First-principles data

LAK on r2SCAN geometries gives an O atom (neighbours Ga at 1.82 Å (which has 3 O), In at 2.18 Å (5 O), In at 2.18 Å (6 O); 3.13 Å from the defect) at an O vacancy (charge +1; the missing O was bonded to 3 In and 1 Ga; nearest metals In at 1.7 Å, Ga at 2.0 Å, In at 2.5 Å, In at 2.5 Å and Zn at 3.3 Å) in amorphous InGaZnO4 with a low mass density of 5.53 g cm⁻³ (remark: not checked against measurements; a learned potential made the glass; this form is never the stable one in HSE06) a ¹⁷O a_iso of -37.6 MHz, a ¹⁷O hyperfine principal value (smallest in magnitude) of -26.3 MHz, an intermediate-magnitude principal component of the oxygen-17 hyperfine interaction of -26.6 MHz and a principal ¹⁷O hyperfine coupling constant of largest magnitude of -59.9 MHz.

CCSD(T)//ωB97X-D3(BJ) gives the gas-phase dissociative ionization e⁻ + BMe2Et → BMeEt⁺ + CH3 + 2 e⁻ (remark: not checked against measurements) a thermochemical threshold E_th(0 K) of 10.39 eV.

PBE0-D3(BJ)//ωB97X-D3(BJ) predicts that the reaction B2Cl4(g) + e⁻ → BCl2BCl⁺(g) + Cl(g) + 2e⁻ (parent molecule: diboron tetrachloride) (remark: not checked against measurements) has a thermochemical threshold E_th(0 K) of 12.35 eV.

ωB97M-V//r2SCAN+rVV10 with a CCSD(T) cluster correction predicts that the reaction O-Si(SiCl3)Cl2* + NH3 → O-Si(SiCl3)Cl(NH2)* + HCl (co-reactant's ligand exchange; following O-H* + Si2Cl6 → O-Si(SiCl3)Cl2* + HCl; the grafted Si is bonded to one O of the surface; SiCl3 = trichlorosilyl) on α-cristobalite SiO2(101) with single silanols (one OH per surface Si) at 4.9 per nm² (1.63 nm² cell) (remark: r2SCAN+rVV10 missed its lab check on barriers; the saddle covers only part of the step) has an activation energy from the adsorbed state of 0.61 eV, a transition-state energy relative to the separated reactants of -0.20 eV, a reverse activation energy from an intermediate of 0.52 eV and an overall activation energy, largest rise from any state to a later one, with desorption included of 0.96 eV.

ωB97X-D3(BJ) predicts that gaseous PH(OH) (name: hydrido(hydroxo)phosphorus) has a zero-point energy of 0.597 eV.

RPBE predicts that Si2H6 adsorbed on bare RuAl(110) (coverage 1.00 per nm², reacted: split into 2 × SiH (on Ru) and 4 × H (on Ru), 4 Si-H and 1 Si-Si bonds opened) (remark: the same calculation in r2SCAN+rVV10 missed its lab check) has an adsorption energy of the reacted state relative to the gas-phase molecule (negative if exothermic) of -5.05 eV.

r2SCAN+rVV10 predicts that a short-circuited W(110)/Hf0.5Zr0.5O2(100)/W(110) capacitor with a tetragonal (P42/nmc) film (8 cation planes thick, ordered alloy, clamped to the polar phase's lattice, pseudocubic indices, fourfold axis in the plane along the polar phase's long axis, bcc W strained to fit the film, abrupt single-domain model, at the narrower of its two interfaces) (remark: not checked against measurements) has a d(outermost film cations–first electrode plane) of 2.67 Å, a Δz_buckling (first electrode layer) of 0.25 Å, a Bader charge per unit area of the electrode half nearer the interface of 1.99 e/nm², a mean Bader charge on the outermost oxygen atoms of the film of -1.27 e and a z(outermost O) − z(outermost cations) in the film (z pointing outward) of 1.18 Å.

RPBE gives the fcc Cu/fcc Rh (111) interface (listed from the bottom up, matched at 13:12 surface cells, strained by up to 1.1%, each crystal's close-packed rows turned from the last one's by 16°) (remark: the same calculation in r2SCAN missed its lab check; an idealized interface) a Cu/Rh work of adhesion, Cu lower and Rh upper of 2.46 J m⁻².

r2SCAN-D4//ωB97X-D3(BJ) predicts that the gas-phase dissociative ionization e⁻ + Hf(EtCp)(NMe2) → Hf(EtCp) + NMe2⁺ + 2 e⁻ (remark: not checked against measurements; a ground state's spin is unsure; the ion is taken intact, though it has a lower isomer) has a thermochemical threshold E_th(0 K) of 12.35 eV.

LAK + Landauer transport predicts that the Σ13 (431)[-111] symmetric tilt grain boundary in bcc Nb (remark: the same calculation in r2SCAN missed its lab check) has a resistance-area product of 0.578 fΩ m², an average probability of electron reflection of 51.6 % and a Landauer conductance divided by cross-sectional area of 0.8930 ×10¹⁵ S/m².

r2SCAN meta-GGA predicts that a Ga atom (with a share of the trapped electrons; neighbours O at 1.83, 1.88 and 1.95 Å; nearest metal Ga at 2.87 Å; 1.61 Å from the defect) at an O vacancy (charge 0; the missing O was bonded to 2 Ga and 1 Zn; nearest metals Ga at 1.6 Å, Ga at 1.7 Å, Zn at 1.8 Å, Ga at 3.7 Å and Zn at 3.9 Å) in amorphous 1:3:2 indium-gallium-zinc oxide (remark: such values missed their lab check; a learned potential made the glass) has a ⁷¹Ga NMR quadrupolar coupling parameter C_Q of 14.1 MHz and an EFG asymmetry parameter η of 0.76.

ωB97M-V/C-PCM//B3LYP-D4 predicts that Si–N bond cleavage by HF together with H3O⁺ in the silicon nitride cluster model SiH(OH)2-NHSiH3 in aqueous solution (3 further explicit waters, etchant at 1 mol/L, its parts already together, associative path) (remark: this method missed its lab check; the change with temperature is unreliable; ωB97M-V's Si-N barriers are far below those from measured etch rates) has a base-10 logarithm of the per-bond Eyring rate in s⁻¹ at 80 °C and a pre-associated etchant concentration of 1 mol L⁻¹ of 8.2.

scalar-relativistic r2SCAN gives an isolated pair of neutral Si and Cd atoms (lowest electronic state found, spin-unrestricted) a ⟨S^2⟩ at 0.5 Å separation of 0.00, a ⟨S^2⟩ at 0.6 Å separation of 0.00, a ⟨S^2⟩ at 0.7 Å separation of 0.00, a ⟨S^2⟩ at 0.8 Å separation of 2.01, a ⟨S^2⟩ at 0.9 Å separation of 2.01 and a ⟨S^2⟩ at 1 Å separation of 2.01.

HSE06 (partly with r2SCAN force constants) + T-matrix and Boltzmann transport predicts that a Se substitutional on N in wurtzite AlN (P63mc) (charge +1, no free-carrier scattering, 1e20 defects/cm³, averaged over directions) (remark: the same calculation in r2SCAN missed its lab check on dopants that give free carriers; the defect's scattering is probably a little low) has a lattice thermal conductivity at 300 K with defect scattering from force-constant changes only of 203 W m⁻¹ K⁻¹.

ωB97M-V//ωB97X-D3(BJ) predicts that gaseous AsMe2 (name: dimethylarsenic) has an E(cation, optimized) − E(cation, neutral geometry) of -0.10 eV and an anion relaxation energy (E_relaxed − E_neutral geometry) of -0.06 eV.

HSE06 hybrid DFT predicts that the C–vacancy pair in c-Si (charge +1, spin 1/2, about C3v symmetry, nucleus: Si with 1 C at 1.91 Å and 3 Si at 2.38 to 2.41 Å, 1.91 Å from the atom with the most spin, mean of 3 alike) (remark: sensitive to the k-mesh; the isotropic part lacks core polarization) has a Fermi-contact hyperfine coupling a for silicon-29 of 34.1 MHz and a ²⁹Si dipolar hyperfine coupling T (A∥ = a_iso + 2T) of 0.81 MHz.